Computed values

Crystal	Space group	Case	Method	Remark	Result
scheelite-type BaWO4	I41/a	+3% biaxial strain parallel to (001)	PBEsol	-	cell volume per atom 16.9 Å^3/atom
Hf2Nb7 intermetallic	C2/m	-	r2SCAN+D3(BJ)	-	theoretical Eg 0.00 eV
BaSrF2 (barium strontium fluoride)	R-3m	-	optB86b-vdW	-	electronic DOS in a window of about ±0.2 eV centered on the Fermi energy 0.288 states/eV per atom; average Fermi velocity 2.555 10⁵ m/s
LaAgPt2Zn2	Cccm	-	PET-OMAD-S (machine-learned potential)	-	cell volume per atom 18.1 Å^3/atom
MgZn2S3 (magnesium zinc sulfide)	R3m	-	PBEsol	without LO-TO splitting	maximum zone-center phonon frequency (no LO-TO splitting) 377 1/cm
Ca3MgC8	Immm	-	PET-OMAD-S (machine-learned potential)	-	E_form 0.24 eV per atom
Ti3MoC2N2	Cmmm	-	PBEsol	-	electrical resistivity at 300 K 27.4 μΩ cm
Ti2V2Au intermetallic	I4/mmm	-	MACE-MPA-0 (machine-learned potential)	-	lowest q = 0 optical phonon frequency ν_opt (minus sign if imaginary) 89.53 1/cm
KOsF6 (potassium osmium fluoride)	R-3	-	HSE06	-	magnetic moment per atom 0.38 μB/atom
CsYSe2 (cesium yttrium selenide)	P-3m1	-	r2SCAN	-	hole conductivity effective mass (directional harmonic mean) 0.497 m_e
Ti6HfAl intermetallic	P-6m2	+1% biaxial strain parallel to (0001)	mBEEF	-	electronic DOS in a window of about ±0.2 eV centered on the Fermi energy 0.830 states/eV per atom; energy relative to the unstrained structure 0.472 meV atom⁻¹; avg. in-plane stress (+ = tension) 1.623 GPa
Ca2IrO3 (calcium iridium oxide)	Immm	-	PBEsol	-	E_form -2.09 eV per atom
AgIO4	I41/a	-	PBEsol	without LO-TO splitting	maximum zone-center phonon frequency (no LO-TO splitting) 722 1/cm
Au2CrO2	P-3m1	-1% biaxial strain in the (0001) plane	PBEsol	doubtful	electronic DOS in a window of about ±0.2 eV centered on the Fermi energy 0.527 states/eV per atom
InGa3PAs3	R3m	+3% strain along [1-100], no Poisson relaxation	r2SCANh	-	theoretical direct gap Eg,dir 0.753 eV; energy relative to the unstrained structure 8.625 meV atom⁻¹; axial stress under uniaxial loading (tensile positive) 3.847 GPa
Ga2Y2BN5	Imm2	-	PBEsol	-	E_form -0.61 eV per atom
BeCdGeS3O	P1	-2% biaxial strain parallel to (010)	PBEsol	-	static relative permittivity 10.2
Ba2HfS2Se2	I4/mmm	-	PBEsol	-	bulk modulus K 59 GPa
In2GaAlP4 (indium gallium aluminum phosphide)	I-4	-	PET-OMat-S (machine-learned potential)	-	cell volume per atom 23.4 Å^3/atom
InGa4N5	Imm2	-	r2SCAN	-	cell volume per atom 12.1 Å^3/atom
VAgZn2	P4/mmm	-	HSE06	-	E_form -0.01 eV per atom
Ag2HgGeS2Te2	Fmm2	-	HSE06	-	cell volume per atom 27.9 Å^3/atom
MgHg3SeTe3	R3m	-0.8% biaxial strain parallel to (0001)	PET-OMat-S (machine-learned potential)	-	cell volume per atom 34.4 Å^3/atom
RbNa4CuO2Se	P4/mmm	-	HSE06	-	E_form -1.12 eV per atom